When the point defect Va_O in β′-MoO3 (Wyck. 4e, frac. coords 0.21 0.05 0.5, defect's lowest-energy growth limit) is calculated with r²SCAN with HSE06 band edges (remark: further charges may be stable), the formation energy with Fermi level at valence band top (charge +2) is -3.96 eV.
We ran r²SCAN on the (010) facet of orthorhombic PtMg2Ba (No. 63) (top layer Ba, then 2 Mg) and found that its work function is 2.1 eV.
When Pt on La's site in La2MgPtO6 (P21/c) is calculated with r²SCAN with HSE06 band edges, the zero phonon line (electron capture at charge 0) is 2.45 eV, the relaxation energy (electron capture at charge 0) is 1.00 eV, the mean phonon energy (electron capture at charge 0) is 41 meV, the classical barrier to nonradiative capture (electron capture at charge 0) is 0.52 eV, the emission peak if radiative (electron capture at charge 0) is 1.45 eV and the emission width at 300 K (electron capture at charge 0) is 0.59 eV.
When F vacancy in AcSF (P4/nmm) is calculated with r²SCAN with HSE06 band edges, the emission width at 300 K (hole capture at charge 0) is 0.45 eV.